{"compound": "monoclinic InAl2GaAs2Sb2", "space_group": "Pm", "method": "DFT (PBEsol)", "atomic volume [A^3/atom]": 27}